Computed values

PET-OMat-S (machine-learned potential) predicts that the Zr-Au-Al compound ZrAuAl (P63mc) has an isotropic shear modulus μ (Hill approximation) of 61.78 GPa, a Hill Young's modulus EH of 157.5 GPa, an elastic modulus C11 of 216.9 GPa, an elastic modulus C12 of 93.81 GPa, an elastic modulus C13 of 75.88 GPa and an elastic modulus C33 of 148.6 GPa.

PET-OMat-S+D3(BJ) (machine-learned potential) predicts that ZrTi2S3H3Br3 (Cm) has an isotropic shear modulus μ (Hill approximation) of 28.37 GPa, a Hill Young's modulus EH of 72.36 GPa, a highest Γ-point phonon frequency of the simulation cell of 1305 cm-1, an energy of mixing ΔE_mix (reference states: ZrSHBr and TiSHBr, both in space group R3m) of 13.15 meV atom⁻¹ and an isotropic Poisson ratio (VRH) of 0.275.

PET-OMat-S (machine-learned potential) predicts that MgCd3Hg2Se2Te4 (P1) has an isotropic shear modulus μ (Hill approximation) of 13.84 GPa, a Hill Young's modulus EH of 36.85 GPa, a highest Γ-point phonon frequency of the simulation cell of 248.7 cm-1, an energy of mixing ΔE_mix (reference states: Cd2HgSeTe2 and Mg2HgSeTe2, both in space group Cm) of -2.362 meV atom⁻¹, an isotropic Poisson ratio (VRH) of 0.331 and a vL (polycrystal) of 3.062 km/s.

PET-MAD-S 1.6 (machine-learned potential) gives Ge5Pb3C6 (Cm) (remark: doubtful: the cell is unstable against strain in DFT) an isotropic shear modulus μ (Hill approximation) of 23.61 GPa, a Hill Young's modulus EH of 62.69 GPa, an isotropic Poisson ratio (VRH) of 0.328, a vL (polycrystal) of 3.552 km/s, an aggregate shear-wave velocity VS of 1.799 km/s and a Debye temperature from elastic wave velocities of 232.7 K.

PET-MAD-S 1.6+D3(BJ) (machine-learned potential) predicts that CsK2I3 (cesium potassium iodide) (P-3m1) has an isotropic shear modulus μ (Hill approximation) of 6.37 GPa, a Hill Young's modulus EH of 16.24 GPa, an elastic modulus C11 of 19.35 GPa, an elastic modulus C12 of 5.52 GPa, an elastic modulus C13 of 10.17 GPa and an elastic modulus C33 of 18.41 GPa.

MACE-MPA-0 (machine-learned potential) gives the Zr-Ag-Ga compound ZrAgGa (I4mm) an isotropic shear modulus μ (Hill approximation) of 37.63 GPa, a Hill Young's modulus EH of 100.4 GPa, an elastic modulus C11 of 132.9 GPa, an elastic modulus C12 of 85.17 GPa, an elastic modulus C13 of 85.04 GPa and an elastic modulus C33 of 134.2 GPa.

PBEsol predicts that Ba2CoZnO2Se2 (P3m1) (remark: not the ground state) has an isotropic shear modulus μ (Hill approximation) of 26.21 GPa, a Hill Young's modulus EH of 68.44 GPa, an elastic modulus C11 of 97.58 GPa, an elastic modulus C12 of 51.62 GPa, an elastic modulus C13 of 37.80 GPa and an elastic modulus C33 of 83.45 GPa.

MACE-MPA-0 (machine-learned potential) predicts that Cs3InP2 (cesium indium phosphide) (Ibam) has an isotropic shear modulus μ (Hill approximation) of 6.92 GPa, a Hill Young's modulus EH of 17.79 GPa, an isotropic Poisson ratio (VRH) of 0.286, a vL (polycrystal) of 2.375 km/s, an aggregate shear-wave velocity VS of 1.301 km/s and a Debye temperature from elastic wave velocities of 127.4 K.

MACE-MPA-0+D3(BJ) (machine-learned potential) gives ordered Mg0.25Cd0.5Hg0.25Se0.25Te0.75 (Cm) an isotropic shear modulus μ (Hill approximation) of 11.71 GPa, a Hill Young's modulus EH of 32.00 GPa, a highest Γ-point phonon frequency of the simulation cell of 252.9 cm-1, an energy of mixing ΔE_mix (reference states: MgCd3SeTe3 and MgHg3SeTe3, both in space group Cm) of 0.016 meV atom⁻¹, an isotropic Poisson ratio (VRH) of 0.366 and a vL (polycrystal) of 3.119 km/s.

PET-OMAD-S (machine-learned potential) predicts that the Ti-Nb-Al compound TiNbAl2 (Pmn21) has an isotropic shear modulus μ (Hill approximation) of 66.78 GPa, a Hill Young's modulus EH of 170.2 GPa, a highest Γ-point phonon frequency of the simulation cell of 347.3 cm-1, an energy of mixing ΔE_mix (reference states: TiAl and NbAl, both in space group Pnma) of -16.57 meV atom⁻¹, an isotropic Poisson ratio (VRH) of 0.274 and a vL (polycrystal) of 6.545 km/s.

PET-OMat-S+D3(BJ) (machine-learned potential) predicts that Ba4SbBr5 (Immm) has an isotropic shear modulus μ (Hill approximation) of 10.72 GPa, a Hill Young's modulus EH of 27.71 GPa, a highest Γ-point phonon frequency of the simulation cell of 129.3 cm-1, an isotropic Poisson ratio (VRH) of 0.293, a vL (polycrystal) of 2.935 km/s and an aggregate shear-wave velocity VS of 1.588 km/s.

PET-OMAD-S (machine-learned potential) gives HfSi (hafnium silicide) (Cmcm) an isotropic shear modulus μ (Hill approximation) of 79.80 GPa, a Hill Young's modulus EH of 201.7 GPa, a structural energy difference relative to the Pnma form of 4.82 meV atom⁻¹, an isotropic Poisson ratio (VRH) of 0.264, a vL (polycrystal) of 4.924 km/s and an aggregate shear-wave velocity VS of 2.788 km/s.